Within an optimally tuned hybrid (PBE-based, with a spin-orbit correction), tetragonal MgCdSi2As4 (space group #82) is found to have a calculated excess of the least direct gap over the band gap, by the optimally tuned hybrid of 0.02 eV.

orthorhombic silver cadmium aluminum sulfide AgCd2AlS4 (space group #31) (temperature: 600, bands: hse06, carriers: holes, doping: 19) was studied in phonons at Γ and the response to a field (r2SCAN+rVV10), where its static permittivity, as AMSET was given it equals 8.2 and its polar phonon's effective energy equals 36 meV.